Formula, Symmetry, System, Method, Remark, Result
TaGaCaO5, "C2/c, monoclinic", CB electrons, HSE06 + spin-orbit coupling, -, Seebeck coefficient at 900 K and a carrier concentration of 1e+18 cm⁻³ -677 μV/K; Seebeck coefficient at 900 K and a carrier concentration of 1e+19 cm⁻³ -480 μV/K; Seebeck coefficient at 900 K and a carrier concentration of 1e+20 cm⁻³ -290 μV/K; Seebeck coefficient at 900 K and a carrier concentration of 1e+21 cm⁻³ -147 μV/K
BeLiP, "P4/nmm, tetragonal", p-type carriers, HSE06 + spin-orbit coupling, -, Seebeck coefficient at 900 K and a carrier concentration of 1e+18 cm⁻³ 690 μV/K; Seebeck coefficient at 900 K and a carrier concentration of 1e+19 cm⁻³ 491 μV/K; Seebeck coefficient at 900 K and a carrier concentration of 1e+20 cm⁻³ 295 μV/K; Seebeck coefficient at 900 K and a carrier concentration of 1e+21 cm⁻³ 119 μV/K
CdCa2P2, "Cmc21, orthorhombic", p-type carriers, r²SCAN + spin-orbit coupling, -, Seebeck coefficient at 900 K and a carrier concentration of 1e+18 cm⁻³ 648 μV/K; Seebeck coefficient at 900 K and a carrier concentration of 1e+19 cm⁻³ 451 μV/K; Seebeck coefficient at 900 K and a carrier concentration of 1e+20 cm⁻³ 268 μV/K; Seebeck coefficient at 900 K and a carrier concentration of 1e+21 cm⁻³ 131 μV/K
ordered MgSe0.8S0.2, "Immm, orthorhombic", p-type carriers, HSE06 + spin-orbit coupling, -, Seebeck coefficient at 900 K and a carrier concentration of 1e+18 cm⁻³ 677 μV/K; Seebeck coefficient at 900 K and a carrier concentration of 1e+19 cm⁻³ 480 μV/K; Seebeck coefficient at 900 K and a carrier concentration of 1e+20 cm⁻³ 288 μV/K; Seebeck coefficient at 900 K and a carrier concentration of 1e+21 cm⁻³ 140 μV/K
magnesium orthosilicate, "Cmc21, orthorhombic", CB electrons, r²SCAN + spin-orbit coupling, -, Seebeck coefficient at 900 K and a carrier concentration of 1e+18 cm⁻³ -516 μV/K; Seebeck coefficient at 900 K and a carrier concentration of 1e+19 cm⁻³ -320 μV/K; Seebeck coefficient at 900 K and a carrier concentration of 1e+20 cm⁻³ -142 μV/K
dicopper trioxide, "Fdd2, orthorhombic", CB electrons, HSE06 + spin-orbit coupling, -, Seebeck coefficient at 900 K and a carrier concentration of 1e+18 cm⁻³ -733 μV/K; Seebeck coefficient at 900 K and a carrier concentration of 1e+19 cm⁻³ -537 μV/K; Seebeck coefficient at 900 K and a carrier concentration of 1e+20 cm⁻³ -340 μV/K; Seebeck coefficient at 900 K and a carrier concentration of 1e+21 cm⁻³ -154 μV/K
ordered Hg0.25Cd0.75Se, "P-43m, cubic", p-type carriers, r²SCAN + spin-orbit coupling, "The undoped crystal's own electrons and holes change the coefficient by 10 μV/K or more up to 10¹⁸ per cm³ at 600 K and up to 10¹⁹ at 900 K, and the second set's often at heavier doping and lower temperature too. Those values, of which some even have their sign reversed, hang on the gap, and on giving electrons and holes the same relaxation time. r2SCAN usually makes a gap too narrow. HSE06 gives these bands a gap of 0.94 eV", Seebeck coefficient at 900 K and a carrier concentration of 1e+18 cm⁻³ -108 μV/K; Seebeck coefficient at 900 K and a carrier concentration of 1e+19 cm⁻³ 417 μV/K; Seebeck coefficient at 900 K and a carrier concentration of 1e+20 cm⁻³ 289 μV/K; Seebeck coefficient at 900 K and a carrier concentration of 1e+21 cm⁻³ 138 μV/K
novgorodovaite (Ca2(C2O4)Cl2·2H2O), -, p-type carriers, r²SCAN + spin-orbit coupling, "The holes are so heavy that they may hop rather than move in bands, which the calculation assumes", Seebeck coefficient at 900 K and a carrier concentration of 1e+18 cm⁻³ 834 μV/K; Seebeck coefficient at 900 K and a carrier concentration of 1e+19 cm⁻³ 635 μV/K; Seebeck coefficient at 900 K and a carrier concentration of 1e+20 cm⁻³ 437 μV/K; Seebeck coefficient at 900 K and a carrier concentration of 1e+21 cm⁻³ 236 μV/K